First-principles data

Within r2SCAN molecular dynamics, the recoil ejection of SiH2 from the surface of Si(111), with one H on each top Si atom, then modified (added H: 3.5 per nm²) (1.15 nm² cell, 0 K, one simulation of a 6.554 eV kick along the outward normal to the whole SiH$_{2}$ unit, which is anchored by 2 Si-Si bonds and whose Si sits 0.94 Å below the top atom) is found to have a force pulling the SiH2 back (at 8.37 fs) of 2.66 eV/Å, a force pulling the SiH2 back (at 17.48 fs) of 3.41 eV/Å, a force pulling the SiH2 back (at 28.77 fs) of 3.22 eV/Å, a force pulling the SiH2 back (at 43.73 fs) of 1.90 eV/Å, a force pulling the SiH2 back (at 65.55 fs) of 0.4 eV/Å and a force pulling the SiH2 back (at 94.15 fs) of 0.2 eV/Å.